DFT results

* triclinic Cu2RuSc8 [P-1], neutral missing Sc atom (VSc) (next to 1 Cu and 1 Ru), 33-atom cell, chemical potentials of the pure elements: LDA (remark: doubtful: it includes the strain energy of another functional's geometry) energy of formation 2.39 eV